Computed values

crystal, symmetry, case, functional, remark, result
C14H18Au2Cl4N2, C2/m, under biaxial strain of +1.5% in the (001) plane, HSE06+D3, -, calculated lowest direct bandgap 2.804 eV; E_strain 0.148 meV atom⁻¹; avg. in-plane stress (+ = tension) 0.379 GPa
Y3Sc3Al2N8, R3m, -, AM05, doubtful: it includes the strain energy of another functional's geometry, enthalpy of formation -1.6 eV per atom
lanthanum hexaboride, Pm-3m, -, r²SCAN, -, calculated bandgap 0.0 eV
Cu8In2PbSb4Sn, Cmmm, -, PBEsol, doubtful: it relaxed to a cell whose proportions differ from the given one's by over 8%, enthalpy of formation 0.2 eV per atom